Calculated properties

| compound | symmetry | theory | remark | formation energy [eV per atom] | experiment |
|---|---|---|---|---|---|
| ZrTaS₃Te | #156 | r2SCAN-L | doubtful: it includes the strain energy of another functional's geometry | -1.1 | - |
| YPdIn | P-62m | r2SCAN+D3(BJ) | - | -0.9 | - |
| RbBaAs | F-43m | HSE | doubtful: it includes the strain energy of another functional's geometry | -0.8 | - |
| AgNiSn | P42/mmc | r²SCAN | - | 0.0 | - |
| B₃AlAsSb₃ | #156 | mBEEF | - | 0.3 | - |
| PbSiC | #164 | HSE | - | 0.9 | - |
| MnAl2 | P6/mmm | HSE | not the ground state | 0.0 | - |
| InRu₂Ti | #225 | HSE | doubtful: it includes the strain energy of another functional's geometry | -0.5 | - |
| Ti2S | P63/mmc | LDA | - | -1.2 | - |
| ScCaSeS | #160 | PET-MAD-S 1.6 (machine-learned potential) | - | -2.1 | - |
| ZnAgHf₄N₂ | #187 | r²SCAN | - | -1.0 | - |
| AuHf₅ | #123 | vdW-DF3-opt1 | - | -0.2 | - |
| Pt3Cu | P4/mmm | rev-vdW-DF2 | - | -0.1 | - |
| Ga₂In₂YN₅ | #44 | PET-MAD-S 1.6+D3(BJ) (machine-learned potential) | - | -0.6 | - |
| Ni₂IrRu₃ | #156 | RPA@PBEsol | doubtful: it includes the strain energy of another functional's geometry | 0.0 | - |
| ZnY₂Ge₃ | #187 | r2SCAN+SOC | - | -0.7 | - |
| PbPdCl₆ | #166 | r²SCAN | - | -0.8 | - |
| Ba3PbTa2O9 | P-3m1 | HSE | - | -2.8 | - |
| GaCu₂AsSe₄ | #121 | mBEEF | - | -0.2 | - |
| BiLi₂Rb₄Sb | #38 | GGA-PBEsol | - | -0.4 | - |
| magnesium metasilicate post-perovskite | - | r²SCAN | - | -2.9 | MgSiO3 (phase not stated): formation enthalpy -369.89 kcal/mol (298.15 K) |
| AgCsS | #194 | PBEsol+D3(BJ) | - | -0.9 | - |
| Ag2ScGaSe4 | I-4 | GGA-PBEsol | - | -0.7 | - |
| InV₂ | #139 | RPA@r2SCAN | - | 0.0 | - |
| CdRuBaH₆ | #8 | rev-vdW-DF2 | - | -0.3 | - |
| AgSi | #71 | r²SCAN | - | 0.3 | - |
| MgZr2Si | P4/mmm | LDA | - | -0.3 | - |
| AgAlSe2 | R-3m | r2SCAN+D3(BJ) | - | -0.6 | - |
| Ag₃Pt | #194 | GGA-PBEsol | - | 0.0 | - |
| PdTa₂ | #69 | MS-PBEl | - | -0.3 | - |
| SnIn₂Te | #122 | N12 | - | -0.1 | - |
| DyKTe₂ | #166 | SevenNet-l3i5 (machine-learned potential) | - | -1.4 | - |